{"formula": "RuNi2Pt2Pd", "sg": "P4/mmm", "case": "-1% biaxial strain in the (001) plane", "xc": "PBEsol", "V/N [Å^3/atom]": 13.1}
{"formula": "CsRbK2Cl4", "sg": "P2/m", "xc": "AM05", "formation energy per atom [eV per atom]": -2.10}
{"formula": "MoCo4Pt", "sg": "F-43m", "case": "+1% biaxial strain in the (001) plane", "xc": "PBEsol", "V/N [Å^3/atom]": 11.7}
{"formula": "SiGe4", "sg": "R-3m", "case": "+1% biaxial strain in the (11-20) plane", "xc": "vdW-DF-C09", "theoretical band gap Eg [eV]": 0.00, "expt.": "unstrained Ge0.8Si0.2 (alloy, Fd-3m): band gap = 0.86 eV (single crystal)"}
{"formula": "MnFe4Pd2Ni", "sg": "P4/mmm", "case": "+2.4% uniaxial strain along [100], other dimensions held", "xc": "PBEsol", "net spin moment [μ_B/atom]": 1.94}
{"formula": "MnCoNi2", "sg": "Pmmm", "case": "-0.75% biaxial strain in the (001) plane", "xc": "MEAM (force field)", "strain energy Es [meV/atom]": 1.289, "mean in-plane stress σ∥ (positive = tensile) [GPa]": -2.442}
{"formula": "TiPt2Se3Te3", "sg": "P31m", "case": "-1.2% biaxial strain in the (0001) plane", "xc": "rev-vdW-DF2", "V/N [Å^3/atom]": 24.0}
{"formula": "ZrTeS2", "sg": "Pm", "case": "+3% biaxial strain in the (001) plane", "xc": "r²SCAN+D3(BJ)", "maximum distance from S to its first-shell neighbors [angstrom]": 3.324, "strain component in the direction normal to (001) [%]": -2.134}
{"formula": "NiTa2Cl12", "sg": "P-1", "case": "-3.6% uniaxial strain along [100]", "xc": "r²SCAN+rVV10", "net spin moment [μ_B/atom]": 0.13}
{"formula": "SiSn", "sg": "P3m1", "xc": "LDA", "V/N [Å^3/atom]": 25.8}
{"formula": "Fe7InN2", "sg": "Fm-3m", "case": "-0.75% biaxial strain in the (001) plane", "xc": "r2SCAN", "density of states N(E) averaged over approximately EF ± 0.2 eV [states/eV per atom]": 0.684, "DOS spin polarization near EF [%]": -72.44, "maximum spin magnetic moment on a single atom [Bohr magnetons]": 3.122}
{"formula": "MgTaPd6", "sg": "P4/mmm", "xc": "PBEsol", "formation energy per atom [eV per atom]": -0.57}